Calculated properties

Q: What does r²SCAN+rVV10 give for Fr3OI (P63/mmc, No. 194)?
A: The mean Bader charge (Fr) is 0.76 e, the mean Bader charge (O) is -1.45 e and the mean Bader charge (I) is -0.83 e.